At the SOGGA level, orthorhombic HfNbN [Pmn21] shows a DOS within ~0.2 eV of EF of 0.317 states/eV per atom. According to GGA-PBEsol, orthorhombic YRhAuCd [Pmmm] has a DOS within ~0.2 eV of EF of 0.604 states/eV per atom, a mean magnitude of the group velocity on the Fermi surface of 4.912 10⁵ m/s, a Hill shear modulus of 23.81 GPa, a Hill-averaged Young's modulus of 66.95 GPa, a Drude ħω_p (rms average over x, y and z) of 5.519 eV and a product of resistivity and electron mean free path, averaged over directions of 10.20 10⁻¹⁶ Ω m².